DFT results

When ordered BaGe1.5Si0.5 [Fmmm, orthorhombic] is calculated with r²SCAN, the energy width ΔE of the hyperbolic window is 0.00 eV and the mean imaginary dielectric constant ε₂ due to interband transitions at wavelengths of 800 to 2500 nm is 34.
When Sc2ZrP2 [P4/mbm] is calculated with r²SCAN, the PDOS(E_F) of scandium 3d orbitals per eV per atom of Sc is 0.76, the PDOS(E_F) of zirconium 4d orbitals per eV per atom of Zr is 1.00 and the PDOS(E_F) of phosphorus 3p orbitals per eV per atom of P is 0.067.
When Ba4US6 (barium uranium sulfide) [R-3c, rhombohedral] is calculated with r2SCAN+rVV10, the Ba 5p electron count per atom (filled states) is 6.0, the VBM-referenced center of mass of the occupied Ba 5p partial DOS is -13.31 eV, the U 6d electron count per atom (filled states) is 2.6, the U 5f electron count per atom (filled states) is 2.9, the VBM-referenced center of mass of the occupied U 5f partial DOS is -0.89 eV and the S 3p electron count per atom (filled states) is 5.1.
We ran HSE on Cu3ZnCo4O12 (copper zinc cobalt oxide) [Im-3, cubic] and found that its computed bandgap energy is 0.00 eV.
When CsRb2Tl3Br6 (cesium rubidium thallium bromide) [C2/m, monoclinic] is calculated with r2SCAN+rVV10, the m_e* is 0.47 m_0.
When LaAsO3 [R3m, rhombohedral] is calculated with r2SCAN shifted to the HSE06 gap, the long-wavelength refractive index is 1.80, the ε_inf is 3.24, the index of refraction at 589 nm is 1.84, the birefringence Δn at long wavelengths is 0.053, the birefringence value (Δn) at λ = 589 nm is 0.057 and the V-number is 33.
When the Ni-Zn-Al compound NiZn2Al [P63/mmc, hexagonal] is calculated with r²SCAN, the elastic constant C11 is 229 GPa, the elastic constant C12 is 97.3 GPa, the elastic constant C13 is 60.1 GPa, the elastic constant C33 is 226 GPa and the elastic constant C44 is 52.6 GPa.
We ran r²SCAN on DyTmO2(CN2) [P3m1] and found that its minimum C–N interatomic distance is 1.23 Å, its minimum Tm–O interatomic distance is 2.19 Å and its minimum Dy–O interatomic distance is 2.21 Å.
We ran r²SCAN on the Y-Pd-Al compound YPd4Al3 [R-3m, rhombohedral] and found that its volume-specific absorption cross-section σ_abs/V of a small sphere in H₂O (400–700 nm) is 34 μm²/μm³ and its volume-specific absorption cross-section σ_abs/V of a small sphere in H₂O (700–1350 nm) is 3.2 μm²/μm³.
When AgPdTe4 (silver palladium telluride) [P2/m, monoclinic] is calculated with r2SCAN+rVV10, the computed bandgap energy is 0.00 eV.
When Y6MnSi2S14 [P3, trigonal] is calculated with r²SCAN, the Y 4d electron count per atom (filled states) is 1.7, the Mn 3d electron count per atom (filled states) is 5.3, the VBM-referenced center of mass of the occupied Mn 3d partial DOS is -2.65 eV, the Si 3p electron count per atom (filled states) is 2.2, the S 3p electron count per atom (filled states) is 4.7 and the VBM-referenced center of mass of the occupied S 3p partial DOS is -3.04 eV.
When InSn2 [I4/mmm] is calculated with r²SCAN, the maximum ρλ over the transport axes is 8.56 ×10⁻¹⁶ Ω m².
When Nb5Sn2Ge (niobium tin germanide) [I4/mcm, tetragonal] is calculated with r²SCAN, the DOS at E_F with SOC is 0.54 per eV per atom.
We ran HSE on Ca2SeCl2 [R-3m, rhombohedral] and found that its computed bandgap energy is 4.34 eV.
We ran r²SCAN on the Sc-Ir compound Sc2Ir [Pnma, orthorhombic] and found that its Sc 3d electron count per atom (filled states) is 1.8, its occupied Sc 3d band centre relative to E_F is -2.14 eV, its Ir 5d electron count per atom (filled states) is 8.2 and its occupied Ir 5d band centre relative to E_F is -2.87 eV.
When La7In [Fm-3m] is calculated with r²SCAN, the average Bader volume per La atom is 33.1 Å³ and the average Bader volume per In atom is 41.2 Å³.